Q: What does r2SCAN give for tetragonal (P42/nmc) HfO2:Y with Y at a cation-site fraction of 12.5% and compensating V_O at an O-site fraction of 3.12% (in-plane cell vectors of the polar phase's (001) plane scaled by -2% biaxial strain, own orientation of lowest energy, one special quasi-random Hf28Y4O62 cell) (remark: not checked against measurements; the tetragonal cell is distorted, and is tetragonal only on average)?
A: The shortest pseudocubic lattice parameter is 4.967 Å, the pseudocubic lattice parameter b_pc, with a_pc ≤ b_pc ≤ c_pc is 5.156 Å and the largest pseudocubic lattice parameter is 5.188 Å.